Simulation summary

1. PdS2O6F2 [P-3, #147], for T = 300 K: r2SCAN+rVV10 median velocity of phonons carrying heat along the worst-conducting direction 1.2 km/s, median relaxation time τ of the heat carriers in the most thermally resistive direction 11 ps